| Formula | Symmetry | Case | Functional | Remark | Result |
|---|---|---|---|---|---|
| CH5FO4PSc | P212121 | - | r2SCAN+rVV10 | - | isochoric specific heat at 298 K 0.978 J/(g K) |
| NiGaCr4Se8 | F-43m | at 600 K | r²SCAN | - | frequency below which heat is carried in 100 nm grains (50%) 60 cm-1; frequency below which heat is carried in 100 nm grains (90%) 127 cm-1 |
| In2P2O7 | P21/c | valence-band holes | HSE06 with spin–orbit coupling | The holes are so heavy that they may hop rather than move in bands, which the calculation assumes | Seebeck coefficient at 600 K (doping 1e+18 per cm³) 768 μV/K; Seebeck coefficient at 600 K (doping 1e+19 per cm³) 569 μV/K; Seebeck coefficient at 600 K (doping 1e+20 per cm³) 371 μV/K; Seebeck coefficient at 600 K (doping 1e+21 per cm³) 177 μV/K |
| SnPtSi | R-3m | - | PBEsol with spin–orbit coupling | - | plasma energy (a) 7.2 eV; plasma energy (c) 4.7 eV |
| Cu3TaTe2S2 | Cmm2 | - | r²SCAN | signs depend on the cell's orientation | piezoelectric strain coefficient (d15) 4.9 pC/N; piezoelectric strain coefficient (d24) -7.5 pC/N; piezoelectric strain coefficient (d31) 0.4 pC/N; piezoelectric strain coefficient (d32) -2.6 pC/N; piezoelectric strain coefficient (d33) 0.1 pC/N |
| CoCs2SiO4 | Cmc21 | - | r2SCAN+U | without LO-TO splitting | top optical phonon 967 cm-1 |
| VBiCa2O6 | Cmc21 | - | r²SCAN | - | largest longitudinal e 0.11 C/m²; largest longitudinal d 1.8 pC/N; largest shear d 6.5 pC/N; size of hydrostatic d 5.2 pC/N; largest longitudinal g 12.5 mV m/N; largest thickness coupling k2 0.0 % |
| Rh2P | Fm-3m | - | r²SCAN | - | mean on site force constant (Rh) 233 N/m; mean on site force constant (P) 194 N/m |